Calculated properties

* Ni_Al at the NiAl(110)/α-quartz SiO2(0001) coincidence interface with O-terminated SiO2, most stable site, antisite density one per 1.74 nm², cells matched 15:8 at the surfaces, in-plane twist 30°, SiO2 strains 2.9% and 0.8%: r2SCAN (remark: an idealized interface, with no sites tried inside the SiO2; the partner has distorted) d_min(Ni-Ni) from the antisite atom 2.32 angstrom, nearest-neighbour Ni-Al distance of the antisite atom 2.54 angstrom, Bader charge on the Ni antisite atom -0.41 e, Ni antisite Hirshfeld magnetic moment 0.00 μB, V_Voronoi of the Ni antisite atom 11.1 Å³